Simulation summary

formula; space group; theory; density of states at the Fermi energy including spin-orbit interaction [per eV per atom]
YPdAuIn; F-43m, No. 216; r2SCAN; 0.47
Y2Rh5Sb3; Cmc21; r2SCAN; 0.62